Lanthanum on the barium site (site 1 of 2) in BaAlGe [P6<sub>3</sub>/mmc, hexagonal] (1 in 16) was studied in hybrid DFT (HSE06) (remark: doubtful: it includes the strain energy of another functional's geometry), where its substitution energy E<sub>sub</sub> equals -0.5 eV. CuClI [P-1, triclinic] was studied in PBEsol+D3(BJ), where its density of electronic states g(E) within roughly 0.2 eV on either side of the Fermi level equals 0.565 states/eV per atom. Within DFT (PBEsol), a (001)-oriented surface of Au<sub>8</sub>Zn<sub>2</sub>Sn [C2/m, monoclinic] (12.8 Å film) is found to have an E<sub>vac</sub> − E<sub>F</sub> of 4.8 eV. A (001) film of WMoIrAg (about 10 Å thick (on the ordered crystal's own axes), with Nb for the outermost Mo) was studied in DFT (LDA), where its density of electronic states g(E) within roughly 0.2 eV on either side of the Fermi level equals 0.750 states/eV per atom.